Computed values

1. Ge3S2Se (space group P4/mmm): HSE06 calculated band gap 0.0 eV
2. PbHg3ZnTe5 (space group R3m), at the lattice parameters of CdHg3ZnTe5: PBEsol (remark: doubtful: the gap is so narrow that the bands may be crossed or inverted) calculated band gap 0.1 eV
3. lithium niobate-type MgTiO3, uniaxially strained by -1.5% along [0001], zero transverse strain: SCAN calculated band gap 3.9 eV [observed: unstrained MgTiO3 (R-3): band gap 3.7 eV (298 K)]
4. CeCuOS (space group P4/nmm): WC calculated band gap 0.0 eV
5. HfSn4S6Se4 (space group P3m1), biaxially strained by +1.5% in the (0001) plane: r2SCAN+D3(BJ) calculated band gap 0.8 eV
6. Cu2In (space group R3m), at the lattice parameters of Ag2In: r²SCAN calculated band gap 0.0 eV
7. MgZrRhAl (space group F-43m): B3LYP calculated band gap 1.3 eV
8. LiAg3 (space group Pm-3m), at the lattice parameters of PtAg3: rVV10 calculated band gap 0.0 eV